Computed values

Formula & Space group & Functional & Remark & Magnetization M [μ_B/atom] \\
\hline
LiTeF5 & C2 & DFT (LDA) & - & 0.00 \\
GeAs2Te4 & R-3m & optB86b-vdW & - & 0.00 \\
Ga4Si3O8 & P-1 & DFT-r2SCAN & - & 0.00 \\
Na2(BF4)F & I41/amd & r2SCAN+rVV10 & - & 0.00 \\
Pb2PoO3(TeO3) & P21 & DFT-r2SCAN & - & 0.00 \\
B1 cadmium selenide & - & r2SCAN+rVV10 & - & 0.00 \\
Sr2InSbO6 & P21/c & DFT-r2SCAN & - & 0.00 \\
Hf2Zr3Ir3N & P4/mmm & DFT-r2SCAN & - & 0.00 \\
RbSbBr6 & C2/c & r2SCAN+rVV10 & - & 0.00 \\
Na2V3O6F5 & Cc & DFT-r2SCAN & - & 0.00 \\
double perovskite Ba2ZnMoO6 & - & DFT-HSE06 & - & 0.00 \\
SrRh4P3 & P4/mmm & DFT-r2SCAN & - & 0.00 \\
Ba4N2IBr & R-3m & r2SCAN+rVV10 & - & 0.00 \\
Zr2SiTe2 & R-3m & r2SCAN+rVV10 & - & 0.00 \\
LiTbRh2P2 & P-3m1 & DFT-r2SCAN & 4f moments left out & 0.00 \\
CsAu3Te2 & P-3m1 & r2SCAN+rVV10 & - & 0.00 \\
LaYAu & Pnma & DFT-r2SCAN & - & 0.00 \\
LaYRu4B4 & F222 & DFT-r2SCAN & - & 0.00 \\
InSnF3 & R3m & DFT-r2SCAN & - & 0.00 \\
Cd4AlPS4 & I-4 & DFT-r2SCAN & - & 0.00 \\
BaHI & P4/nmm & DFT-r2SCAN & - & 0.00 \\
tetragonal CsAuI3 perovskite & I4/mmm & r2SCAN+rVV10 & - & 0.00 \\
LiGa2Al & P4/mmm & DFT-PBEsol & - & 0.00 \\
Na5In2S2 & Cmcm & r2SCAN+rVV10 & - & 0.00 \\